First-principles data

Zn3F2Br4 (I4/mmm, #139) by PBEsol -> density 4.261 g/cm³, mean distance to the nearest neighbour 2.231 Å, lattice constant a 7.469 Å, lattice constant c 7.737 Å, mean distance from Zn to its 2 nearest neighbours 2.113 Å
LuSH (P4/nmm, #129), neutral H self-interstitial, 24-atom supercell by PBEsol -> computed widest gap near the Fermi level 0.338 eV, computed gap between filled and empty levels 0.000 eV